First-principles data

OsK₂RbO₄(100) (I4̄m2, #119) (t_film = 9.5 Å) was studied in WC (remark: doubtful: it includes the strain energy of another functional's geometry), where its surface energy equals 0.52 J/m2.
Ni₃V(100) (Pmmn, #59) (t_film = 8.1 Å) was studied in MEAM (force field), where its surface energy equals 1.99 J/m2.
PdIrSi₂(110) (Pmc2₁, #26) (t_film = 9.0 Å) was studied in MACE-MPA-0 (machine-learned potential), where its surface energy equals 1.39 J/m2.
Zn₅S₂SeTe₂(010) (Cm, #8) (t_film = 4.0 Å) was studied in DFT-HSE06, where its surface energy equals 0.23 J/m2.
Within SOGGA, SnCuCa(100) (P4/nmm, #129) (t_film = 6.7 Å) (remark: doubtful: it includes the strain energy of another functional's geometry) is found to have a surface energy of 0.99 J/m2.
Pt₂Ru(001) (I4/mmm, #139) (t_film = 5.8 Å) was studied in optB88-vdW (remark: doubtful: it includes the strain energy of another functional's geometry), where its surface energy equals 1.98 J/m2.
Within r²SCAN+D3(BJ)-ATM+SOC, InAgAu₂Y₃Mg₂(110) (Amm2, #38) (t_film = 7.7 Å) (remark: doubtful: it includes the strain energy of another functional's geometry) is found to have a surface energy of 1.41 J/m2.
Within HISS+SOC, the (100) surface of Fr2VOF5 (I4mm) (12.7 Å film) (remark: doubtful: it includes the strain energy of another functional's geometry) is found to have a surface energy of 0.11 J/m2.
Within DFT (LDA), Zn₂Rh₂Mg(100) (P4/mbm, #127) (t_film = 13.8 Å) (remark: doubtful: it includes the strain energy of another functional's geometry) is found to have a surface energy of 1.86 J/m2.
Sn₂AgPd₂(101̄0) (P3̄m1, #164) (t_film = 11.8 Å) was studied in MS-B86bl (remark: doubtful: it includes the strain energy of another functional's geometry), where its surface energy equals 1.17 J/m2.
W₄V₅Nb(110) (P4/mmm, #123) (t_film = 8.6 Å) was studied in BLYP (remark: doubtful: it includes the strain energy of another functional's geometry), where its surface energy equals 2.20 J/m2.
Rh₃MgCa₂(101̄0) (P6₃/mmc, #194) (t_film = 14.2 Å) was studied in r²SCAN+rVV10, where its surface energy equals 1.47 J/m2.